First-principles data

r²SCAN+rVV10 run on Pb4Sb2S5Te2 [R-3m], -0.8% uniaxial strain along [1-100] finished: hole mass (harmonic mean over directions) = 0.136 m_e, energy relative to the unstrained cell = 0.378 meV/atom, uniaxial stress, positive in tension = -0.562 GPa
DFT-LDA run on Ca2TiSnO6 [I4/m] (remark: doubtful) finished: hole mass (harmonic mean over directions) = 2.198 m_e